Computed values

According to HSE06, the Al–Si complex (Al_Zr–Si_Zr) in monoclinic ZrO₂ (charge 0, spin 1/2, about C1 symmetry, nucleus: Zr with 7 O at 2.07 to 2.22 Å, 2.22 Å from the atom with the most spin) (remark: a lower, rearranged state exists) has an e²qQ/h (⁹¹Zr) of -46.3 MHz, a η_EFG of 0.33, a spin-up minus spin-down electron count in the atom's Voronoi cell of -0.013 electrons, a Ns↑ − Ns↓ in the atom's PAW sphere of -0.002 electrons, an integrated p spin density inside the atomic PAW sphere of -0.001 electrons and an atomic d spin population ρd (PAW sphere) of -0.008 electrons. At the r2SCAN on HSE06 geometries level, the W–vacancy complex (W_Hf–V_Hf) in ordered Hf₀.₅Zr₀.₅O₂ (#7) (polar orthorhombic phase, Hf and Zr in alternate (001) planes, charge -3, spin 1/2, about C1 symmetry, nucleus: Zr with 7 O at 1.94 to 2.46 Å, 3.87 Å from the atom with the most spin) (remark: not checked against measurements) shows an e²qQ/h (⁹¹Zr) of -26.9 MHz. At the PBEsol on HSE06 geometries level, the Hf–Zr complex (Hf_Al–Zr_Al) in corundum (Al₂O₃) (charge +1, spin 1/2, about C3 symmetry, nucleus: Zr with 6 O at 2.02 to 2.18 Å, part of the defect and with the most spin) (remark: not checked against measurements) shows an e²qQ/h (⁹¹Zr) of -12.6 MHz.